Simulation summary

formula & space group & theory & result \\
\hline
Rb2AgI (rubidium silver iodide) & P4/mmm, No. 123 & r2SCAN+rVV10 & density 3.55 g/cc; decomposition energy ΔEd (compound minus competing phases) 154 meV/atom; cohesive energy 2.27 eV atom⁻¹ \\
intermetallic LiSr6Mg23 & Fm-3m, No. 225 & DFT (r2SCAN) & density 2.15 g/cc; decomposition energy ΔEd (compound minus competing phases) 26 meV/atom; cohesive energy 1.78 eV atom⁻¹; density of states at the Fermi level 0.49 per eV per atom \\